{"formula": "rhombohedral Br2 Ca1 Hg1", "sg": "No. 166", "case": "(11-20) facet, 6.2 Å film", "xc": "DFT (r2SCAN)", "computed bandgap [eV]": 3.6}
{"formula": "Ca3Pd2Au", "sg": "Cmmm", "case": "(010) surface, 14.8 Å film", "xc": "hybrid DFT (HSE06)", "computed bandgap [eV]": 0.0}
{"formula": "Mg2AuSn", "sg": "P4/mmm", "case": "(110) surface, 13.8 Å film", "xc": "HSE03+SOC", "computed bandgap [eV]": 0.0}
{"formula": "rhombohedral N4 Ti2 V1 Zr1", "sg": "No. 166", "case": "(11-20) facet, 7.5 Å film", "xc": "DFT-PBEsol", "computed bandgap [eV]": 0.0}
{"formula": "orthorhombic Pd2 Se3", "sg": "No. 60", "case": "(0 1 0) facet, 13.0 Å film", "xc": "HSEsol", "computed bandgap [eV]": 0.0}
{"formula": "rhombohedral Ba2 O8 Sr1 V2", "sg": "No. 166", "xc": "hybrid DFT (HSE06)", "computed bandgap [eV]": 5.4}
{"formula": "monoclinic Ba2 Ge1 Pb1 S8 Sr2", "sg": "No. 6", "xc": "M11", "computed bandgap [eV]": 6.7}
{"formula": "Ca1 Cd1 Cs2 I6", "case": "(10-10) surface slab, about 7 Å thick, with Cl for the outermost I", "xc": "hybrid DFT (HSE06)", "computed bandgap [eV]": 4.0}
{"formula": "In2MnZr2S6", "sg": "C2/m", "xc": "DFT-PBEsol", "remark": "not the ground state", "computed bandgap [eV]": 0.0}
{"formula": "As2 Ba1 Ir1", "case": "(001) surface slab, about 11 Å thick (on the ordered crystal's own axes)", "xc": "DFT-PBEsol", "computed bandgap [eV]": 0.0}
{"formula": "rhombohedral Co4 Ga3 Mg1", "sg": "No. 166", "xc": "DFT (r2SCAN)", "computed bandgap [eV]": 0.0}
{"formula": "ZnVO3", "sg": "Pnma", "xc": "hybrid DFT (HSE06)", "remark": "doubtful", "computed bandgap [eV]": 1.6}
{"formula": "C1 Ge9", "case": "(010) surface slab, about 8 Å thick", "xc": "DFT (r2SCAN)", "computed bandgap [eV]": 0.2}
{"formula": "monoclinic Al1 Ga3 S3 Se1", "sg": "No. 8", "xc": "rev-vdW-DF2", "computed bandgap [eV]": 1.4}
{"formula": "orthorhombic Co2 N1", "sg": "No. 58", "case": "(1 0 0) facet, 10.6 Å film", "xc": "TASK", "computed bandgap [eV]": 0.0}
{"formula": "KTlInF7", "sg": "Amm2", "xc": "DFT-PBEsol", "computed bandgap [eV]": 2.5}